First-principles data

An O atom (bonded to 1 In, 1 Ga and 1 Zn at 1.82 to 2.10 Å) in melt-quenched amorphous InGaZnO4 (quench rate 270 K/ps) (defect-free, quenched sample 5) was studied in LAK on r2SCAN geometries (remark: such values missed their lab check; a learned potential made the glass), where its quadrupole coupling C_Q of ¹⁷O equals 4.97 MHz.